With r²SCAN, we obtain for Fe3RuN (Pm-3m) a net spin moment of 2.09 Bohr magnetons per atom.
Calculations on cubic KAlO2 with r²SCAN yield a net spin moment of 0.00 Bohr magnetons per atom.
With r²SCAN, we obtain for Li3IrH2 (P-3m1) a net spin moment of 0.00 Bohr magnetons per atom.
With r²SCAN+rVV10, we obtain for Sn2SeS3 (R-3m) a net spin moment of 0.00 Bohr magnetons per atom.